First-principles data

Crystal & Space group & Functional & Result \\
\hline
LaNiO3 & R-3c & r²SCAN+U & bulk resistivity times mean free path along the axis where the product is largest 38.7 ×10⁻¹⁶ Ω m²; transport spin polarization 100 % \\
Zr3Cu2 & I4/mmm & r²SCAN & bulk resistivity times mean free path along the axis where the product is largest 27.3 ×10⁻¹⁶ Ω m² \\